Calculated properties

Task: estimate the PET-OMAD-S (machine-learned potential) result for Ba2Y2AgAuSe2Te4 in Amm2.
Answer: cell volume per atom 28.9 Å³ per atom

Task: estimate the hybrid DFT (HSE06) result for Hf4NiGa in I422 (remark: doubtful: the average over energy may be far from the value at the Fermi level itself, and can even change the other way).
Answer: DOS within ~0.2 eV of EF 0.735 states/eV per atom

Q: What does DFT (r2SCAN) give for SrAg2GeS4 in I222?
A: The me* is 0.26 m_0.

Task: estimate the DFT (r2SCAN) result for K3InCl6 in R-3.
Answer: ΔHf -1.94 eV atom⁻¹

Task: estimate the DFT (r2SCAN) result for CaAg2Ge in R-3m.
Answer: resistivity–mean free path product in the basal plane 17.96 10⁻¹⁶ Ω m² and ρ0λ along c 42.77 10⁻¹⁶ Ω m²

Task: estimate the GAM result for HfZrSn2Te8 in I-4m2.
Answer: DOS within ~0.4 eV of EF 0.492 states/eV per atom

Q: What does hybrid DFT (HSE06) give for matlockite-type SrFBr in P4/nmm?
A: The calculated band gap is 6.41 eV.

Task: estimate the MACE-MPA-0 (machine-learned potential) result for Ba2SnPbO6 in C2/m (+2% uniaxial strain along [100]).
Answer: strain energy Es 3.006 meV/atom and uniaxial normal stress (compression negative) 3.100 GPa

Task: estimate the EAM (force field) result for TiMg2 in P6/mmm.
Answer: arithmetic mean of the Voigt and Reuss shear moduli 23.68 GPa, isotropic Young's modulus in the Voigt–Reuss–Hill (VRH) scheme 64.37 GPa, second-order elastic constant C11 116.7 GPa, second-order elastic constant C12 61.23 GPa, second-order elastic constant C13 36.18 GPa and second-order elastic constant C33 189.8 GPa

Task: estimate the DFT (PBEsol) result for BaNiGa in P6_3/mmc.
Answer: ΔHf -0.22 eV atom⁻¹

Q: What does WC give for Bi2O2Te in I4/mmm (+3% uniaxial strain along [001], other dimensions held)?
A: The DOS within ~0.2 eV of EF is 0.083 states/eV per atom.

Task: estimate the MACE-MPA-0 (machine-learned potential) result for Al5InSbAs5 in Cm.
Answer: B0 52 GPa

Q: What does DFT (PBEsol) give for MgCdSSe in Pmm2 (P = 1.5 GPa)?
A: The cell volume per atom is 24.7 Å³ per atom.

Q: What does DFT (r2SCAN) give for Ta4Au in I4/m (+1% (110) biaxial strain)?
A: The DOS within ~0.2 eV of EF is 0.836 states/eV per atom, the strain energy Es is 2.961 meV/atom and the average of the two in-plane principal stresses (tension taken as positive) is 2.617 GPa.

Task: estimate the DFT-LDA result for NbTa3CN3 in P3m1.
Answer: cell volume per atom 10.7 Å³ per atom

Task: estimate the SevenNet-l3i5 (machine-learned potential) result for Sc5Co4Ni in P4/mmm (+0.8% uniaxial deformation along [100]).
Answer: cell volume per atom 15.4 Å³ per atom

Q: What does DFT (r2SCAN) give for GeSi2 in I-4m2 (+1.2% uniaxial deformation along [001])?
A: The average transverse strain is -0.308 %.

Task: estimate the SCAN result for NiAl in Pmmn (remark: doubtful: it includes the strain energy of another functional's geometry).
Answer: energy relative to the CsCl-type phase 83.44 meV/atom

Task: estimate the DFT (r2SCAN) result for Rb2ZnSe2 in Ibam.
Answer: cell volume per atom 32.4 Å³ per atom

Task: estimate the DFT (r2SCAN) result for In3AlN4 in P-43m (+2% (001) biaxial strain).
Answer: strain energy Es 5.642 meV/atom and average of the two in-plane principal stresses (tension taken as positive) 3.223 GPa

Q: What does SCAN give for TiCo2Ge in Fm-3m (-1% biaxial strain in the (110) plane)?
A: The DOS within ~0.2 eV of EF is 0.202 states/eV per atom, the ⟨vF⟩ is 4.428 10⁵ m/s, the spin polarization near EF is 99.99 % and the maximum site-projected spin moment is 1.174 μ_B.

Task: estimate the PET-MAD-S 1.6 (machine-learned potential) result for TaRhPdAg in Pmmm.
Answer: ΔHf -0.14 eV atom⁻¹

Task: estimate the DFT (r2SCAN) result for ZrNi2Si2 in I4/mmm.
Answer: phonon-limited basal-plane resistivity at 300 K 16.12 micro-ohm cm, phonon-limited resistivity along the c axis at 300 K 8.730 micro-ohm cm, EPC constant λ 0.299 and electronic mean free path ℓ at 300 K 8.451 nm

Q: What does PET-MAD-S 1.6 (machine-learned potential) give for wurtzite ZnO in P63mc (-0.75% biaxial strain in the (10-10) plane)?
A: The strain energy Es is 0.695 meV/atom and the average of the two in-plane principal stresses (tension taken as positive) is -1.303 GPa.